Computed values

HfTi7Si8 [Fmmm], neutral Ti vacancy (site 2 of 4), 32-atom cell
functional: r2SCAN meta-GGA
average outward displacement of the defect's nearest neighbors: -0.057 Å
maximum host-atom displacement: 0.196 Å

IrWO5 [Amm2], (110) surface, 4.1 Å film
functional: r2SCAN meta-GGA
E_vac − EF: 6.6 eV